Computed values

Crystal, System, Functional, Remark, Quadrupole coupling C_Q of ⁷¹Ga [MHz]
am-InGaZnO4, "Ga atom (bonded to 4 O; to 5 O without the defect; 2.29 Å from the defect) at an O vacancy (charge +2; the missing O was bonded to 1 In, 1 Ga and 1 Zn; nearest metals In at 2.1 Å, Ga at 2.3 Å, Zn at 2.4 Å, In at 3.0 Å and In at 3.4 Å)", HSE06 on r²SCAN geometries, such values missed their lab check; a learned potential made the glass, 27.6